DFT results

Formula; System; Functional; E_vac − E_VBM [eV]
GaTe; sheet; PBEsol; 5.34